{"formula": "Cu9 Ti1", "sg": "C2/m, monoclinic", "xc": "r²SCAN", "titanium 3d density of states at the Fermi energy per eV per titanium atom": 1.51, "copper 3d density of states at the Fermi energy per eV per copper atom": 0.12}
{"formula": "Au1 Ca3 Pt8", "sg": "R3m, rhombohedral", "xc": "r²SCAN", "σ_abs/V for a small spherical nanoparticle in water at λ = 400–700 nm [μm²/μm³]": 17, "σ_abs/V for a small spherical nanoparticle in water at λ = 700–1350 nm [μm²/μm³]": 4.6}
{"formula": "Al1 Ba3 Si2", "sg": "P21/c, monoclinic", "xc": "r²SCAN", "minimum aluminum–silicon bond distance d_min [Å]": 2.42, "minimum barium–silicon bond distance d_min [Å]": 3.23}
{"formula": "Bi1 Ni2 Te1", "sg": "Pbcm, orthorhombic", "xc": "r²SCAN", "average Bader charge of Ni [e]": -0.05, "average Bader charge of Bi [e]": 0.21, "average Bader charge of Te [e]": -0.12}
{"formula": "LaMg2Al9", "sg": "R-3m", "xc": "r²SCAN", "reflectivity at 450 nm [%]": 76, "reflectivity at 550 nm [%]": 76, "reflectivity at 633 nm [%]": 76, "reflectivity at 650 nm [%]": 76}
{"formula": "Ag1 Ca1 Si3 Sr1", "sg": "Fmmm, orthorhombic", "xc": "r²SCAN", "interband part of Im ε(ω) at a photon energy of 0.5 eV": 6.1, "interband part of Im ε(ω) at a photon energy of 0.75 eV": 13, "interband part of Im ε(ω) at a photon energy of 1 eV": 21, "interband part of Im ε(ω) at a photon energy of 1.25 eV": 13, "interband part of Im ε(ω) at a photon energy of 1.5 eV": 9.0, "interband part of Im ε(ω) at a photon energy of 2 eV": 12}
{"formula": "I1 O6 Pb1 Pd1", "sg": "C2, monoclinic", "xc": "r2SCAN shifted to the HSE06 gap", "static refractive index n(0)": 2.32, "high-frequency relative permittivity": 5.38, "refractive index at 589 nm": 2.71, "optical anisotropy Δn in the long-wavelength limit": 0.199, "birefringence (λ = 589 nm)": 0.458, "E_onset (direct absorption, α = 1/μm) [eV]": 2.17}
{"formula": "Ir4 Ni3 W2", "sg": "C2/m, monoclinic", "xc": "r²SCAN", "unscreened intraband plasma energy [eV]": 3.75, "minimum unscreened plasma energy over polarizations [eV]": 3.54, "percentage of solar radiation absorbed by an opaque slab [%]": 36, "visible light transmittance of a 10 nm film [%]": 13, "spectral width of the indefinite-permittivity range [eV]": 0.00, "absorptive part ε2 of the interband dielectric function averaged from 800 to 2500 nm": 56}